Simulation summary

With r2SCAN ΔSCF on r2SCAN+rVV10 geometries, we obtain for a surface Hf atom (bonded to 6 O, and to F of the adsorbate; 3.8 Å below the adsorbate-free surface's top heavy atom; one of 2 alike) beside reacted NF3 (split into NO (with O from the slab, with no bond to the surface) and 3 × F (on Hf)) on amorphous HfO2 with 6.7 F per nm² (coverage 0.84 per nm²) (remark: its lab check passed, but had no case like this; one small patch, and a learned potential made the glass; the surface is metastable, as it has a lower form; its calibration, in a metal, may not carry over; other products may be lower; less sure for a transition metal in a compound) a core-level Hf 4f7/2 binding energy (from the vacuum level of the adsorbate-free surface, calibrated to one measured line) of 22.47 eV.